Calculated properties

With rMS-RPBEl, we obtain for a Ti_Zr center in Hf2ZrRhAu2Al3 (space group Amm2) (substitution level 1/4) (remark: doubtful: it includes the strain energy of another functional's geometry) a substitution energy E_sub of 0.60 eV.

Calculations on In substituting for Sn in YRh2Sn (space group I4/mmm) (1 in 8) with AM05 (remark: doubtful: it includes the strain energy of another functional's geometry) yield a substitution energy E_sub of 0.20 eV.

Calculations on a Zn_Al center in Sc4Cu2GaAl (space group R-3m) (substitution level 1/4) with BEEF-vdW (remark: doubtful: it includes the strain energy of another functional's geometry) yield a substitution energy E_sub of 0.24 eV.

With r²SCAN+rVV10, we obtain for Sb substituting for Se (site 3 of 3) in Nb2W2S5Se3 (space group P1) (1 in 6) a substitution energy E_sub of 2.25 eV.

Calculations on an O_N center (next to 3 W and 3 Y) in YWN2 (space group Pnma) (substitution level 1/16) with HSE06 yield a substitution energy E_sub of -1.77 eV.

With BLYP, we obtain for a Ge_C center (site 2 of 2) in CsCaCO3F (space group P-62m) (substitution level 1/6) (remark: doubtful: it includes the strain energy of another functional's geometry) a substitution energy E_sub of 1.93 eV.

Calculations on a Pb_Lu center in LiLuC2O6 (space group R-3) (substitution level 1/4) with HSE06 (remark: doubtful: it includes the strain energy of another functional's geometry) yield a substitution energy E_sub of 8.06 eV.

Calculations on a Ge_Sb center (6-fold site) in CaV3Sb4 (space group Fmmm) (substitution level 1/16) with PBEsol yield a substitution energy E_sub of -0.51 eV.

Calculations on In substituting for Cd (next to 4 S) in Pb3Cd3S4Se2 (space group Cm) (1 in 9) with vdW-DF-cx (remark: doubtful: it includes the strain energy of another functional's geometry) yield a substitution energy E_sub of 0.53 eV.

Calculations on an Al_Si center (9-fold site) in PdNi2Si4 (space group R-3m) (substitution level 1/16) with HSE06 yield a substitution energy E_sub of -0.51 eV.

With AM05, we obtain for Pt substituting for Co (4-fold site) in Hf2Co12Si7 (space group P-6) (1 in 24) (remark: doubtful: it includes the strain energy of another functional's geometry) a substitution energy E_sub of -0.09 eV.

Calculations on an Al_In center (site 1 of 2) in ScIn4GaN6 (space group P3) (substitution level 1/12) with PET-OMat-S (machine-learned potential) yield a substitution energy E_sub of -2.82 eV.